First-principles data

Si(001)-(2×1):H, reaction SiCl2(g) + H* → SiHCl2* (insertion in a surface bond) at a surface Ge atom next to Si, slab model with a 2.36 nm² lateral cell
functional: transition-state theory on rev-vdW-DF2//r²SCAN+rVV10
remark: not checked against measurements
log10 of the rate constant of crossing the barrier in s⁻¹ (from the adsorbed state, 800 °C): 9.6
log10 of the rate constant of crossing the barrier in s⁻¹ (from the adsorbed state, 1000 °C): 10.1

ScPtZn [Cmcm], r2SCAN structure, axes a < c < b
functional: r²SCAN + spin-orbit coupling + Boltzmann transport with a constant relaxation time
remark: the same calculation in r2SCAN missed its lab check on Hall coefficients for a constant mean free path; a component's sign depends on the scattering that is assumed
ordinary weak-field Hall coefficient at 295 K (negative if electron-like) (field along a): 0.044 ×10⁻¹⁰ m³/C
ordinary weak-field Hall coefficient at 295 K (negative if electron-like) (field along b): 0.170 ×10⁻¹⁰ m³/C
ordinary weak-field Hall coefficient at 295 K (negative if electron-like) (field along c): -1.69 ×10⁻¹⁰ m³/C
ordinary weak-field Hall coefficient at 295 K (negative if electron-like) (averaged over directions): -0.490 ×10⁻¹⁰ m³/C

a 3-atom Ir cluster on bare α-MoO3(010), lowest form found, unreacted with the surface
functional: GGA-PBEsol
remark: the same calculation in r2SCAN+rVV10 missed its lab check; an atom lies within the surface
energy to detach one atom as an isolated adatom: 0.67 eV

amorphous InGaZnO4 (a-InGaZnO4), O atom (bonded to 1 In, 1 Ga and 2 Zn; 3.02 Å from the defect) at an O vacancy (charge 0; the missing O was bonded to 1 In and 3 Zn; nearest metals Zn at 1.7 Å, Zn at 1.9 Å, In at 2.0 Å, Zn at 2.5 Å and Ga at 3.5 Å)
functional: LAK on r²SCAN geometries
remark: such values missed their lab check; a learned potential made the glass; it may ionize in a larger cell; the sign means little, as η is near 1
quadrupole coupling C_Q of ¹⁷O: -3.40 MHz

gas-phase reaction Ti(NMe2)3(StBu) → Ti(NMe2)3(SH) + Me2C=CH2
functional: ωB97M(2)//PBE0-D3(BJ)
remark: not checked against measurements
reaction enthalpy at 298 K: 67.6 kJ/mol

gaseous CoBr
functional: r²SCAN-D4//PBE0-D3(BJ)
energy of the broken-symmetry singlet relative to the triplet: 91.1 kJ/mol

amorphous Si2N2O, reaction Si-N + HF → Si-F + H-N of one molecule with one Si-N bond, at one 1.63 Å bond picked for a low transition state, with the attacked Si bonded to 3 N and 1 O, and the leaving N to 2 Si at an angle of 126° to the bond, before the molecule comes
functional: r²SCAN+rVV10
remark: a learned potential made the glass
Bader charge of the attacked Si: 3.14 e
Bader charge of the leaving N: -2.24 e

ruthenium aluminide [#221], (3 3 -1) free surface, off-axis (110), non-reconstructed, step termination of second-lowest PBEsol energy at midpoint μ, min. coordination 7 at Ru, Al deficiency of 0.5 atoms/period after accounting for bulk and terraces
functional: LDA on rescaled PBEsol geometries
remark: not checked against measurements
surface energy (chemical potentials midway between the pure elements' limits): 3.26 J/m2

aqueous cleavage of the Si-N bond of Si(OH)2-NH in the ring Si(OH)2NH(SiH2NH) (a cluster model of silicon nitride) by water, associative mechanism, in pure water, 3 extra water molecules treated explicitly
functional: r²SCAN-D4/SMD//B3LYP-D4
remark: this method missed its lab check; in ωB97M-V/SMD it lies below a neighboring minimum, so is no barrier from that side
Gibbs energy of the second transition state relative to the separated reactants (Si-N breaks and 3 H transfers, 25 °C): 19.8 kJ/mol

monoclinic ZrO2 [P21/c], As on O's site, charge +2, spin 1/2, on the O site with 3 Zr at a mean 2.09 Å, about C1 symmetry, nucleus: O with 3 Zr at 2.10 to 2.23 Å and 1 As at 2.28 Å, 2.28 Å from the atom with the most spin
functional: HSE06 hybrid DFT
remark: this charge is never the stable one; the sign means little, as η is near 1
quadrupole coupling eQVzz/h of ¹⁷O: 2.09 MHz
field-gradient asymmetry η: 0.94

a-InGaZnO (In:Ga:Zn = 1:3:6), Zn atom (neighbours O at 1.88, 1.93, 2.01 and 2.03 Å; nearest metal Zn at 3.03 Å; 2.42 Å from the defect) at interstitial H (charge +1; as a hydroxyl; nearest metals Ga at 2.4 Å, Zn at 2.4 Å, Zn at 2.6 Å, Ga at 3.2 Å and Zn at 3.4 Å)
functional: LAK on r²SCAN geometries
remark: such values missed their lab check; a learned potential made the glass
quadrupole coupling C_Q of ⁶⁷Zn: -23.3 MHz
field-gradient asymmetry η: 0.70

reactant complex of the gas-phase oxygen transfer MoO3 + CO → MoO2 + CO2, spin multiplicity 1
functional: ωB97M-V//ωB97X-D3(BJ)
remark: not checked against measurements
enthalpy at 298 K relative to the separated reactants: -122.4 kJ/mol